Calculated properties

## Cs<sub>2</sub>NbSbO<sub>6</sub> (space group #11)
r²SCAN, quasi-harmonic to first order results
mean linear thermal expansion at 300 K by r2SCAN: 17.3 10⁻⁶/K
mean linear thermal expansion from 300 to 1000 K by r2SCAN: 18.2 10⁻⁶/K
mean Grüneisen parameter at 300 K by r2SCAN: 1.05
thermal pressure coefficient at 300 K by r2SCAN: 1.69 MPa/K

## ThRuSi<sub>3</sub> (space group #107)
r²SCAN, quasi-harmonic to first order results
mean linear thermal expansion at 300 K by r2SCAN: 8.1 10⁻⁶/K
mean linear thermal expansion from 300 to 1000 K by r2SCAN: 8.7 10⁻⁶/K
mean Grüneisen parameter at 300 K by r2SCAN: 1.55
thermal pressure coefficient at 300 K by r2SCAN: 3.26 MPa/K

## CuIn<sub>3</sub>P<sub>2</sub>S<sub>2</sub> (space group #115)
r²SCAN, quasi-harmonic to first order results
mean linear thermal expansion at 300 K by r2SCAN: 7.1 10⁻⁶/K
mean linear thermal expansion from 300 to 1000 K by r2SCAN: 7.8 10⁻⁶/K
mean Grüneisen parameter at 300 K by r2SCAN: 0.90
thermal pressure coefficient at 300 K by r2SCAN: 1.45 MPa/K
thermal expansion along a at 300 K by r2SCAN: 7.9 10⁻⁶/K
thermal expansion along b at 300 K by r2SCAN: 7.9 10⁻⁶/K

## K<sub>2</sub>Sr<sub>2</sub>ThO<sub>5</sub> (space group #12)
r²SCAN, quasi-harmonic to first order results
mean linear thermal expansion at 300 K by r2SCAN: 13.5 10⁻⁶/K
mean linear thermal expansion from 300 to 1000 K by r2SCAN: 14.4 10⁻⁶/K
mean Grüneisen parameter at 300 K by r2SCAN: 1.39
thermal pressure coefficient at 300 K by r2SCAN: 2.90 MPa/K

## DyPdGa<sub>2</sub> (space group #63)
r²SCAN, quasi-harmonic to first order results
mean linear thermal expansion at 300 K by r2SCAN: 13.1 10⁻⁶/K
mean linear thermal expansion from 300 to 1000 K by r2SCAN: 13.4 10⁻⁶/K
mean Grüneisen parameter at 300 K by r2SCAN: 1.89
thermal pressure coefficient at 300 K by r2SCAN: 4.18 MPa/K

## Ga3Al2SiSb4 (space group C2)
r²SCAN, quasi-harmonic to first order results
mean linear thermal expansion at 300 K by r2SCAN: 5.9 10⁻⁶/K
mean linear thermal expansion from 300 to 1000 K by r2SCAN: 6.6 10⁻⁶/K
mean Grüneisen parameter at 300 K by r2SCAN: 0.70
thermal pressure coefficient at 300 K by r2SCAN: 0.99 MPa/K

## La2ThBe3Si3 (space group P63/mcm)
r²SCAN+rVV10, quasi-harmonic to first order results
mean linear thermal expansion at 300 K by r2SCAN: 7.4 10⁻⁶/K
mean linear thermal expansion from 300 to 1000 K by r2SCAN: 8.3 10⁻⁶/K
mean Grüneisen parameter at 300 K by r2SCAN: 1.15
thermal pressure coefficient at 300 K by r2SCAN: 2.07 MPa/K

## TiMoRe<sub>2</sub> (space group #225)
r²SCAN, quasi-harmonic to first order results
mean linear thermal expansion at 300 K by r2SCAN: 5.0 10⁻⁶/K
mean linear thermal expansion from 300 to 1000 K by r2SCAN: 5.3 10⁻⁶/K
mean Grüneisen parameter at 300 K by r2SCAN: 1.69

## rock-salt TiC
r²SCAN, quasi-harmonic to first order results
mean linear thermal expansion at 300 K by r2SCAN: 5.9 10⁻⁶/K
mean linear thermal expansion from 300 to 1000 K by r2SCAN: 7.5 10⁻⁶/K
mean Grüneisen parameter at 300 K by r2SCAN: 1.62
thermal pressure coefficient at 300 K by r2SCAN: 4.53 MPa/K
experiment: linear thermal expansion coefficient = 7.7 10⁻⁶/K (ceramic, mean up to this temperature)

## defect chalcopyrite CdAl<sub>2</sub>S<sub>4</sub> (space group #82)
r²SCAN, quasi-harmonic to first order results
mean linear thermal expansion at 300 K by r2SCAN: 6.6 10⁻⁶/K
mean linear thermal expansion from 300 to 1000 K by r2SCAN: 7.5 10⁻⁶/K
mean Grüneisen parameter at 300 K by r2SCAN: 0.55

## LaRe4Ge2 (space group Cmmm)
r²SCAN, quasi-harmonic to first order results
mean linear thermal expansion at 300 K by r2SCAN: 5.5 10⁻⁶/K
mean linear thermal expansion from 300 to 1000 K by r2SCAN: 5.6 10⁻⁶/K
mean Grüneisen parameter at 300 K by r2SCAN: 1.23
thermal pressure coefficient at 300 K by r2SCAN: 2.69 MPa/K

## DyGa<sub>3</sub> (space group #221)
r²SCAN, quasi-harmonic to first order results
mean linear thermal expansion at 300 K by r2SCAN: 18.3 10⁻⁶/K
mean Grüneisen parameter at 300 K by r2SCAN: 1.88
thermal pressure coefficient at 300 K by r2SCAN: 4.03 MPa/K

## BaMg2Ge2O7 (space group Cmcm)
r²SCAN, quasi-harmonic to first order results
mean linear thermal expansion at 300 K by r2SCAN: 0.9 10⁻⁶/K
mean Grüneisen parameter at 300 K by r2SCAN: 0.11
thermal pressure coefficient at 300 K by r2SCAN: 0.22 MPa/K
thermal expansion along a at 300 K by r2SCAN: 7.6 10⁻⁶/K
thermal expansion along b at 300 K by r2SCAN: -22.7 10⁻⁶/K
thermal expansion along c at 300 K by r2SCAN: 17.9 10⁻⁶/K

## Na<sub>12</sub>BeTe<sub>3</sub>F<sub>8</sub> (space group #217)
r²SCAN, quasi-harmonic to first order results
mean linear thermal expansion at 300 K by r2SCAN: 30.9 10⁻⁶/K
mean Grüneisen parameter at 300 K by r2SCAN: 1.52
thermal pressure coefficient at 300 K by r2SCAN: 3.23 MPa/K

## inverse perovskite LiBaF<sub>3</sub>
r²SCAN, quasi-harmonic to first order results
mean linear thermal expansion at 300 K by r2SCAN: 27.6 10⁻⁶/K
mean Grüneisen parameter at 300 K by r2SCAN: 2.21
thermal pressure coefficient at 300 K by r2SCAN: 6.28 MPa/K